First-principles data

LDA gives Al5CuNi2 (space group Pm) (remark: doubtful: it includes the strain energy of another functional's geometry) a ΔHf of -0.32 eV/atom.